{"compound": "wurtzite-structure Al0.75Sc0.25N with 16.7% of its cation sites occupied by Ga", "system": "(0001) film at -1% biaxial strain, one quasi-random Al28Sc12Ga8N48 cell", "method": "DFT (LDA)", "remark": "not checked against measurements", "static relative permittivity ε_r normal to c at constant strain": 9.56, "static dielectric tensor component ε_33 at fixed strain": 11.91}
{"compound": "Ru", "space_group": "P63/mmc", "system": "Mg on Ru's site at the top of the slip by 1/3[-12-10] on (10-10)", "method": "RPBE on r²SCAN geometries", "remark": "not checked against measurements", "E_seg at the site nearest the fault plane, negative for binding [eV]": -0.577}
{"compound": "GaLa3", "space_group": "Pm-3m", "system": "r2SCAN structure", "method": "LAK + Boltzmann transport with a constant mean free path", "remark": "the same calculation in r2SCAN missed its lab check; the lattice has imaginary phonons at 295 K in one or more functionals", "ordinary Hall coefficient R_0 in the weak-field limit at 295 K (negative for electron-like carriers) [×10⁻¹⁰ m³/C]": -1.49}
{"compound": "α-Al2O3(0001) slab with a fluorinated surface holding 15.3 F per nm²", "system": "ligand transfer F* + SiCl4 → Cl* + SiFCl3, which hands Cl to a top Al atom (originally bonded to 3 O and 3 F; already with 1 Cl in place of as many F), 1.37 nm² cell", "method": "r²SCAN+rVV10", "remark": "not checked against measurements; a surface atom is also pulled from its site", "reaction energy to the adsorbed products, referenced to the separated reactants, excluding desorption [eV]": 1.57}
{"compound": "NiAs-type CuSn", "method": "RPBE + Boltzmann transport with electron-phonon scattering", "remark": "the same calculation in r2SCAN missed its lab check on Hall coefficients for a constant mean free path", "ordinary low-field Hall coefficient R_H for B ∥ a at 295 K (negative for electrons) [×10⁻¹⁰ m³/C]": -0.611, "295 K low-field ordinary Hall coefficient (B along c, electrons negative, holes positive) [×10⁻¹⁰ m³/C]": -1.03, "ordinary ⟨R_H⟩ (295 K, B → 0, orientation average) [×10⁻¹⁰ m³/C]": -0.750, "phonon-limited Hall mobility at 295 K from direction-averaged transport coefficients [cm²/(V s)]": 11}
{"compound": "amorphous indium gallium zinc oxide with an atomic ratio of In:Ga:Zn = 1:3:2", "system": "O atom (bonded to 1 In, 1 Ga and 1 Zn at 1.83 to 2.15 Å), defect-free, quenched sample 5", "method": "r²SCAN with semicore states", "remark": "such values missed their lab check; a learned potential made the glass", "electric quadrupole coupling constant C_Q of the O-17 nucleus [MHz]": 5.30}
{"compound": "SiO2 film on the Si(001) substrate in model 4", "system": "Si dangling bond (backed by three O) (charge 0; spin moment 1 μB; 3.3 Å into the amorphous SiO2 from the interface; nearest its centre are Si at 0.0 Å, O at 1.6 Å and O at 1.6 Å) in a stack", "method": "PBEsol on HSE06 geometries", "remark": "atoms' shifts narrowly missed their lab check; one small model of the interface", "Si 2p ΔBE due to the defect (initial state, single atom, r = 4.1 Å from the defect centre) [eV]": 0.00}
{"compound": "ZrO2 + 6.25 at.% Gd (cation basis), orthorhombic Pbca, antipolar, with 1.56% of O sites empty to balance the dopant charge", "system": "clamped to the polar phase's (001) plane at -2% biaxial strain, in its own lowest orientation, one quasi-random Zr30Gd2O63 cell", "method": "HSE06 on r²SCAN+rVV10 geometries", "remark": "not checked against measurements", "total energy relative to the ferroelectric orthorhombic (Pca2_1) film [meV per formula unit]": -28.7}
{"compound": "monoclinic (P21/c) HfO2 with Te on 6.25% of the cation sites", "system": "stress-free, one quasi-random Hf30Te2O64 cell", "method": "r²SCAN+rVV10", "mean Te charge state from Bader partitioning, positive for electron loss [e]": 2.49, "mean Hf charge state from Bader partitioning, positive for electron loss [e]": 2.72, "mean O charge state from Bader partitioning, positive for electron loss [e]": -1.36}
{"compound": "gas-phase dissociation SnCl2(OMe)⁻ → SnCl2⁻ + OCH3", "method": "ωB97M-V//ωB97X-D3(BJ)", "remark": "not checked against measurements", "reaction energy for dissociation at 0 K [eV]": 3.50}
{"compound": "amorphous SiO2 with 4.1 OH per nm²", "system": "reaction MoOF4 → MoOF3* + F* at a full inhibitor layer of bis(dimethylamino)dimethylsilane (bound by SiMe2(NMe2)2 + H* → SiC4H12N* + C2H7N; 2.1 per nm²), 1.45 nm² cell", "method": "r²SCAN+rVV10", "remark": "not checked against measurements; a product has no bond to the surface, and might desorb; one patch of a glass that a learned potential made; the slab has a lower form", "E(adsorbed products) − E(separated reactants) [eV]": -0.73}
{"compound": "dissociative electron attachment to gas-phase MoOCl3 yielding MoCl3⁻ + O", "method": "B2GP-PLYP-D3(BJ)//ωB97X-D3(BJ)", "remark": "not checked against measurements", "reaction threshold energy from thermochemistry at 0 K [eV]": 3.95}